Calculated properties

O2 Sn1 (P4₂/mnm), rutile-type, [001] uniaxial tension, all other stress components relaxed
functional: RPBE
σ_true at 1% tensile strain: 2.61 GPa
σ_true at 2.5% tensile strain: 6.20 GPa
σ_true at 5% tensile strain: 11.4 GPa
σ_true at 7.5% tensile strain: 15.6 GPa
σ_true at 10% tensile strain: 19.0 GPa
σ_true at 12.5% tensile strain: 21.8 GPa

wurtzite BeO (P63mc), W on Be's site
functional: r2SCAN
Bader charge on W for defect charge state q = -3: -0.72 e

wurtzite AlN:Mg,Zr (25 cation% Mg, 25 cation% Zr, substituted as whole cation columns along c), zero stress, Al₂₄Mg₁₂Zr₁₂N₄₈ supercell, homogeneous polarization switching via the layered hexagonal phase
functional: r2SCAN+rVV10
remark: not checked against measurements
polarization switching barrier: 66.0 meV per formula unit
total energy change on polarization reversal with the dopant configuration frozen: -1.8 meV per formula unit
spontaneous polarization Ps (half the switched charge along c): 92.9 μC cm⁻²

O dangling bond (backed by one Si) with added H near the interface of amorphous SiO2 on monolayer MoS2, distance from interface 1 into the amorphous SiO₂: 1.1 Å
functional: HISS
remark: one site in one model; a lower structure may be missing; the same calculation in HSE06 missed its lab check
passivation ΔE referenced to molecular H₂, midgap Fermi level of single-layer MoS₂, negative if exothermic: -2.36 eV

HF₂⁻ attack on a Si(OSiH₃)F₂-OSiH₃ cluster representing SiO₂ with Si–O bond rupture in aqueous medium, explicit solvation +1 H₂O, etchant 1 mol·L⁻¹, associative alternative to the lowest path located
functional: DLPNO-CCSD(T)/CBS//B3LYP-D4 plus ωB97M-V/SMD solvation
remark: this method missed its lab check; with so few waters the barrier may be far off
Gibbs free energy barrier at 25 °C (largest rise from the reactants or any preceding minimum): 50.0 kJ mol⁻¹

zinc-blende AlSb, Si_Al, defect charge -1, off-center Si resembling an interstitial next to a vacancy, scattering by free carriers excluded, 1e20 defects per cm³
functional: PBEsol (partly with r2SCAN force constants) + T-matrix and Boltzmann transport
remark: the same calculation in r2SCAN missed its lab check on dopants that give free carriers; the defect's scattering is probably a little low; from a small supercell, whose images affect the defect strongly
κL at 200 K: 18.4 W/m-K
κL at 400 K: 11.0 W/m-K
κL at 600 K: 8.08 W/m-K

a bilayer of SnSSe (Se-Sn-S from the bottom) on SnSe2 midway between AbC AcB and AbC BaC stacking, sites lettered from the bottom, anions in capitals, strained to a common lattice
functional: HSE06-D3(BJ) on r2SCAN+rVV10 geometries
remark: not checked against measurements; sensitive to the layer spacing, which this method didn't relax
stacking energy with respect to AbC AcB: 31.68 meV per unit cell

SiCl* + H* -> HCl* + Si* step on the Co(0001) slab
functional: harmonic transition-state theory on rev-vdW-DF2
remark: this method missed its lab check on barriers; the path's real top is probably higher; only an estimate, as no saddle converged
log10 of the forward rate coefficient in s⁻¹ per surface site at 200 °C, for unit coverages of the reactants: -6.6
log10 of the forward rate coefficient in s⁻¹ per surface site at 300 °C, for unit coverages of the reactants: -3.0
log10 of the forward rate coefficient in s⁻¹ per surface site at 400 °C, for unit coverages of the reactants: -0.4
base-10 logarithm of the per-site reverse rate constant in s⁻¹ at 300 °C and unit coverages: 10.6